Simulation summary

HgSbAs [P3m1, trigonal], silicon dopant on an antimony site (Si(Sb)), sublattice concentration 1/9; DFT-r2SCAN; ΔE_sub: 0.3 eV
Fe2PtNi5 [R3m, rhombohedral]; SevenNet-0 (machine-learned potential); C44: 46.55 GPa; ν_VRH: 0.388
Ir4Zn5(110) surface [I4/mmm, tetragonal], 22.5-Å-thick slab; DFT-r2SCAN; mean density of states in a window of roughly ±0.2 eV centred on EF: 0.662 states/eV per atom
LaPd4Zn7Ga [Cm, monoclinic], short dopant–dopant distance; DFT-r2SCAN; unit cell dimension a: 10.33 angstrom; cell parameter along the b axis: 8.826 angstrom; unit-cell parameter c: 10.35 angstrom; minimum distance between the two gallium atoms: 2.556 angstrom